Within r²SCAN, ordered Zr0.75Ti0.25O2 (No. 121) is found to have an a-axis length of 5.045 Å and a c-axis length of 10.46 Å.
Within PBEsol, Co substituting for W in WMoCuAl5 (No. 123) (1 out of 4) is found to have an a-axis length of 3.755 Å, a c-axis length of 8.104 Å, a ⟨d⟩ from the doped site to its 12 NNs of 2.735 Å and a per-atom volume change ΔV/V_0 of -0.912 %.